DFT results

Crystal & Symmetry & System & Method & Remark & Atomic spin population (Voronoi partitioning) [electrons] \\
\hline
HfO2 & Pca21 & vacancy of Hf next to a vacancy of O, charge -1, spin 1/2, on the O site with 3 Hf at a mean 2.10 Å, about C1 symmetry, nucleus: Hf with 7 O at 2.08 to 2.23 Å, 2.08 Å from the atom with the most spin & DD-PBE0 on HSE06 geometries & this charge is never the stable one; the electron may be partly the host's own & -0.006 \\
elemental silicon-I & - & Cu at a substitutional site, charge +1, spin 1, about C3v symmetry, nucleus: Si with 4 Si at 2.35 to 2.36 Å, 5.94 Å from the atom with the most spin, mean of 6 alike & r²SCAN on HSE06 geometries & the ground state is unsure & 0.031 \\
beta-trisilicon tetranitride & - & Si-site Cr, charge -2, spin 2, about Cs symmetry, nucleus: Si with 4 N at 1.66 to 1.75 Å, 3.01 Å from the atom with the most spin, mean of 2 alike & PBEsol on HSE06 geometries & - & 0.015 \\
4H-SiC & P63mc & As on Si's site next to a vacancy of Si, 4H polytype, charge -1, spin 1, on the quasi-cubic site of Si and the quasi-cubic site of Si, about C1 symmetry, nucleus: Si with 4 C at 1.84 to 1.90 Å, 1.84 Å from the atom with the most spin & PBEsol on HSE06 geometries & - & 0.020 \\
alpha-quartz silicon(IV) oxide & P3_221 & Si-site B neighboring Si-site C, charge 0, spin 1/2, about C1 symmetry, nucleus: Si with 4 O at 1.60 to 1.66 Å, 1.66 Å from the atom with the most spin & PBEsol on HSE06 geometries & - & -0.002 \\